a free-standing (111) film of 8 cation layers cut from monoclinic (P21/c) HfO2, in-plane lattice relaxed, with areas as cut, bare / one-shot HSE06 on r²SCAN+rVV10 orbitals and geometries (remark: this method missed its lab check; the k-mesh can miss a band edge) / ionisation energy (from the bulk band edge, mean of both faces) 8.11 eV